DFT results

formula	space group	system	method	remark	isotropic ¹⁷O hyperfine coupling a [MHz]	axial ¹⁷O hyperfine coupling b (A∥ = a + 2b) [MHz]	quadrupole coupling eQVzz/h of ¹⁷O [MHz]	net spin on the atom (in its Voronoi cell) [electrons]
monoclinic hafnium dioxide	P2$_1$/c	complex formed by a N-on-O substitution and a Nb-on-Hf substitution, charge +1, spin 1/2, on the O site with 3 Hf at a mean 2.08 Å, about C1 symmetry, nucleus: O with 1 Nb at 1.92 Å and 2 Hf at 2.15 to 2.23 Å, 2.65 Å from the atom with the most spin	DD-PBE0 on HSE06 geometries	this charge is never the stable one	-15.0	-11.8	-1.43	0.070
alpha-aluminium oxide	R$\bar{3}$c	complex formed by a Ca-on-Al substitution and H in an interstitial position, charge -1, spin 1/2, about C1 symmetry, nucleus: O with 4 Al at 1.86 to 1.98 Å and 1 H at 2.06 Å, 2.06 Å from the atom with the most spin, the lower in isotropic coupling's size of 2 such	DD-PBE0 on HSE06 geometries	this charge is never the stable one	-37.8	-8.84	2.39	0.047